When orthorhombic La-438 (La4Ni3O8) (Fmmm, orthorhombic) is calculated with PBEsol+DMFT, the maximum dynamically screened moment of a d shell in the paramagnetic state is 0.490 μ_B and the largest unscreened (instantaneous) d-shell local moment is 1.055 μ_B.
We ran GW (G0W0@PBE) on Bi-site In (In(Bi)) in tetragonal zircon bismuth vanadium tetraoxide (on 1 of 8 sublattice sites) and found that its computed largest Eg near the Fermi energy is 4.058 eV and its computed energy gap between occupied and unoccupied states is 4.058 eV.
When a (110)-oriented tetragonal RuNiCuAl2 surface (I4mm, tetragonal) (4.2 Å thick) is calculated with HSE06, the density of states N(E) averaged over approximately EF ± 0.2 eV is 0.361 states/eV per atom.
When an isolated sheet of rhombohedral VTe2H (R3m, rhombohedral) (layer count 2) is calculated with r2SCAN, the VBM depth below vacuum is 5.0 eV.